K2NiTiSe4 (C2/c); r²SCAN+rVV10; electrons per atom (filled shells, Se 4p): 4.8; band centre from the valence band top (filled shells, Se 4p): -1.99 eV
Li3Y3ZrO8 (C222, no. 21); r2SCAN meta-GGA; electrons per atom (filled shells, Y 4d): 1.3; band centre from the valence band top (filled shells, Y 4d): -2.30 eV; electrons per atom (filled shells, Zr 4d): 1.8; band centre from the valence band top (filled shells, Zr 4d): -2.60 eV; electrons per atom (filled shells, O 2p): 5.0; band centre from the valence band top (filled shells, O 2p): -1.67 eV
InRhPuO6 (P-31c, no. 163); r²SCAN+U; electrons per atom (filled shells, In 5s): 0.6; band centre from the valence band top (filled shells, In 5s): -6.19 eV; electrons per atom (filled shells, In 5p): 0.7; band centre from the valence band top (filled shells, In 5p): -4.68 eV; electrons per atom (filled shells, Rh 4d): 7.1; band centre from the valence band top (filled shells, Rh 4d): -2.91 eV
BaZn(SeO3)2 (P2_1/c, no. 14); r2SCAN meta-GGA; electrons per atom (filled shells, O 2p): 5.0; band centre from the valence band top (filled shells, O 2p): -2.50 eV
Au2ZnGa8 (C2/m, no. 12); r2SCAN meta-GGA; electrons per atom (filled shells, Ga 4p): 2.0; band centre from the Fermi level (filled shells, Ga 4p): -3.99 eV
Ca2Ga5Ge (Cmcm, no. 63); r2SCAN meta-GGA; electrons per atom (filled shells, Ge 4p): 3.4; band centre from the Fermi level (filled shells, Ge 4p): -2.91 eV
C30H24Cl6N4O8Zn2 (P-1); r²SCAN+rVV10; electrons per atom (filled shells, C 2p): 2.6; band centre from the valence band top (filled shells, C 2p): -5.75 eV; electrons per atom (filled shells, O 2p): 4.8; band centre from the valence band top (filled shells, O 2p): -4.14 eV; electrons per atom (filled shells, Cl 3p): 5.1; band centre from the valence band top (filled shells, Cl 3p): -3.74 eV
Sr3Ni4Ga4 (I-43m, no. 217); r2SCAN meta-GGA; electrons per atom (filled shells, Ni 3d): 8.9; band centre from the Fermi level (filled shells, Ni 3d): -1.82 eV; electrons per atom (filled shells, Ga 4s): 1.5; band centre from the Fermi level (filled shells, Ga 4s): -6.31 eV; electrons per atom (filled shells, Ga 4p): 2.7; band centre from the Fermi level (filled shells, Ga 4p): -2.14 eV
Sr3Cu2Zn4 (P-6m2, no. 187); r2SCAN meta-GGA; electrons per atom (filled shells, Cu 3d): 9.9; band centre from the Fermi level (filled shells, Cu 3d): -2.89 eV; electrons per atom (filled shells, Zn 3d): 10; band centre from the Fermi level (filled shells, Zn 3d): -7.43 eV
GdIn (P4/mmm, no. 123); r2SCAN meta-GGA; electrons per atom (filled shells, Gd 5d): 2.2; band centre from the Fermi level (filled shells, Gd 5d): -1.76 eV; electrons per atom (filled shells, Gd 4f): 7.0; band centre from the Fermi level (filled shells, Gd 4f): -5.54 eV; electrons per atom (filled shells, In 5s): 1.1; band centre from the Fermi level (filled shells, In 5s): -5.52 eV
LaAuSe2 (Pbcm, no. 57); r²SCAN+rVV10; electrons per atom (filled shells, La 5d): 1.8; electrons per atom (filled shells, La 4f): 0.2; band centre from the valence band top (filled shells, La 4f): -1.47 eV; electrons per atom (filled shells, Au 5d): 9.6; band centre from the valence band top (filled shells, Au 5d): -3.72 eV; electrons per atom (filled shells, Se 4p): 4.6
Sc4RuPd2Sn (R-3m, no. 166); r2SCAN meta-GGA; electrons per atom (filled shells, Sn 5s): 1.4; band centre from the Fermi level (filled shells, Sn 5s): -7.90 eV; electrons per atom (filled shells, Sn 5p): 3.3; band centre from the Fermi level (filled shells, Sn 5p): -2.85 eV